Simulation summary

YCuSnSe2S (space group #9), ε_biax = -1.2% in the (100) plane
functional: r2SCAN+rVV10
strain energy per atom: 2.135 meV/atom
mean in-plane stress σ∥ (positive = tensile): -1.245 GPa

Ti2FeIr2PdAl2 (space group #115), ε_biax = -2% in the (001) plane
functional: HSE12s
remark: doubtful
strain energy per atom: 6.753 meV/atom
mean in-plane stress σ∥ (positive = tensile): -3.650 GPa

Ge2N2O (space group Cmc21), +3% uniaxial strain along [010], other dimensions held
functional: r²SCAN
strain energy per atom: 6.370 meV/atom
uniaxial normal stress (compression negative): 5.026 GPa

half-Heusler HfPtGe (space group F-43m), +3.6% uniaxial strain along [001]
functional: r²SCAN
strain energy per atom: 9.586 meV/atom
uniaxial normal stress (compression negative): 4.412 GPa

wolframite InTaO4 (space group P2/c), -1% biaxial strain in the (001) plane
functional: PET-OMat-S (machine-learned potential)
strain energy per atom: 2.075 meV/atom
mean in-plane stress σ∥ (positive = tensile): -2.689 GPa

Fe3Si (iron silicide) (space group #225), under uniaxial strain of -1.2% in the [110] direction
functional: MACE-MPA-0 (machine-learned potential)
strain energy per atom: 1.191 meV/atom
uniaxial normal stress (compression negative): -2.815 GPa

chalcopyrite AgTlSe2 (space group #122), ε_biax = -2.25% in the (100) plane
functional: PET-OMAD-S (machine-learned potential)
strain energy per atom: 3.626 meV/atom
mean in-plane stress σ∥ (positive = tensile): -0.874 GPa

wurtzite ZnO (space group #186), ε_biax = +0.8% in the (11-20) plane
functional: PET-OMAD-S (machine-learned potential)
strain energy per atom: 0.813 meV/atom
mean in-plane stress σ∥ (positive = tensile): 1.412 GPa

Ba2SrAs2 (barium strontium arsenide) (space group #164), +1.5% biaxial strain parallel to (0001), zero out-of-plane strain
functional: DFT-LDA
strain energy per atom: 4.200 meV/atom
mean in-plane stress σ∥ (positive = tensile): 1.325 GPa

pyroxene-type BiGaO3, uniaxially strained by +2.4% along [001], zero transverse strain
functional: r2SCAN+D4
strain energy per atom: 2.669 meV/atom
uniaxial normal stress (compression negative): 2.547 GPa

NaAcSbH (space group #187), under uniaxial strain of +2% in the [0001] direction
functional: r²SCAN
strain energy per atom: 2.398 meV/atom
uniaxial normal stress (compression negative): 1.599 GPa

2H-WSe2 (space group #194), ε_biax = +2.25% in the (0001) plane
functional: r2SCAN+D3(BJ)
strain energy per atom: 14.75 meV/atom
mean in-plane stress σ∥ (positive = tensile): 5.015 GPa

Rh2O3(II)-type Ga2O3, ε_biax = +1% in the (100) plane
functional: GGA-PBEsol
strain energy per atom: 1.889 meV/atom
mean in-plane stress σ∥ (positive = tensile): 3.173 GPa

ordered Mg0.5Zn0.5S0.75Te0.25 (space group #38), uniaxially strained by -3.6% along [010], zero transverse strain
functional: r²SCAN
strain energy per atom: 10.10 meV/atom
uniaxial normal stress (compression negative): -3.934 GPa

BaTa2O6 (barium tantalum oxide) (space group #162), ε_biax = +1.5% in the (11-20) plane
functional: GGA-PBEsol
strain energy per atom: 2.747 meV/atom
mean in-plane stress σ∥ (positive = tensile): 1.894 GPa

La-Sc-Ga compound LaSc2Ga3 (space group #123), +1.6% biaxial strain parallel to (001), zero out-of-plane strain
functional: PET-OMAD-S (machine-learned potential)
strain energy per atom: 4.464 meV/atom
mean in-plane stress σ∥ (positive = tensile): 2.135 GPa

β-TaNO (space group P21/c), +1.6% biaxial strain in the (010) plane, other dimensions held
functional: r²SCAN
strain energy per atom: 10.86 meV/atom
mean in-plane stress σ∥ (positive = tensile): 9.771 GPa

Ba2SrW2O9 (barium strontium tungsten oxide) (space group #166), +1.12% shear deformation between [1-100] and [0001]
functional: BLYP
strain energy per atom: 0.241 meV/atom
shear stress τ: 0.468 GPa

SrTiF6 (strontium titanium fluoride) (space group #166), -2.25% biaxial strain parallel to (0001), zero out-of-plane strain
functional: MACE-MPA-0 (machine-learned potential)
strain energy per atom: 6.250 meV/atom
mean in-plane stress σ∥ (positive = tensile): -3.499 GPa

double perovskite Ca3WO6, ε_biax = +1.2% in the (100) plane
functional: r²SCAN
strain energy per atom: 2.829 meV/atom
mean in-plane stress σ∥ (positive = tensile): 2.888 GPa

scheelite-type CaMoO4, ε_biax = +1% in the (110) plane
functional: DFT-LDA
strain energy per atom: 1.014 meV/atom
mean in-plane stress σ∥ (positive = tensile): 1.348 GPa

P (space group #10), under uniaxial strain of -0.5% in the [010] direction
functional: rVV10
strain energy per atom: 0.247 meV/atom
uniaxial normal stress (compression negative): -0.771 GPa

chalcopyrite ZnSiN2, ε_biax = +2.4% in the (001) plane
functional: BEEF-vdW
strain energy per atom: 9.442 meV/atom
mean in-plane stress σ∥ (positive = tensile): 5.881 GPa

Ge2SiC (space group #25), ε_biax = +3% in the (001) plane
functional: GGA-PBEsol
remark: doubtful: the k-mesh, or the interpolation on it, may be too coarse
strain energy per atom: 16.64 meV/atom
mean in-plane stress σ∥ (positive = tensile): 5.431 GPa

ordered Sn0.1Ge0.3Si0.6 (space group #119), under uniaxial strain of -1% in the [110] direction
functional: GFN1-xTB (tight binding)
strain energy per atom: 0.547 meV/atom
uniaxial normal stress (compression negative): -0.737 GPa

Na2PbI4 (sodium lead iodide) (space group #65), ε_biax = +1.2% in the (001) plane
functional: PET-OMat-S (machine-learned potential)
strain energy per atom: 0.668 meV/atom
mean in-plane stress σ∥ (positive = tensile): 0.213 GPa

Ni-Al compound NiAl3 (space group #12), under uniaxial strain of +2% in the [100] direction
functional: MEAM (force field)
strain energy per atom: 4.753 meV/atom
uniaxial normal stress (compression negative): 1.720 GPa

V-Al compound V3Al (space group #123), -2.4% biaxial strain parallel to (100), zero out-of-plane strain
functional: MACE-MPA-0 (machine-learned potential)
strain energy per atom: 17.39 meV/atom
mean in-plane stress σ∥ (positive = tensile): -9.096 GPa

rock salt SrO (space group #225), ε_biax = +2.4% in the (110) plane
functional: WC
strain energy per atom: 10.77 meV/atom
mean in-plane stress σ∥ (positive = tensile): 4.295 GPa

Ca3LaFe4C4 (space group I4mm), -1.5% biaxial strain in the (100) plane, other dimensions held
functional: SevenNet-0 (machine-learned potential)
strain energy per atom: 2.534 meV/atom
mean in-plane stress σ∥ (positive = tensile): -1.675 GPa

Ga4Al2N4SbP (space group #8), +3% biaxial strain parallel to (100), zero out-of-plane strain
functional: PET-OMat-S (machine-learned potential)
strain energy per atom: 23.02 meV/atom
mean in-plane stress σ∥ (positive = tensile): 7.536 GPa

cubic CsYbCl3, uniaxially strained by +2.4% along [110], zero transverse strain
functional: MACE-MPA-0 (machine-learned potential)
strain energy per atom: 2.454 meV/atom
uniaxial normal stress (compression negative): 0.993 GPa